## orthorhombic RhYH3 (space group Cmcm, #63)
DFT (r2SCAN) results
mean interband ε″ (800–2500 nm): 4.9

## orthorhombic Y2B3C2 (space group Cmmm, #65)
DFT (r2SCAN) results
mean interband ε″ (800–2500 nm): 9.5